A substitutional Os impurity in Ge (in its lowest form at each charge) was studied in HSE06, where its change in formation energy at -2% biaxial strain in the (001) plane in the most favourable orientation (charge -1, Fermi level at the valence band top) equals -211 meV.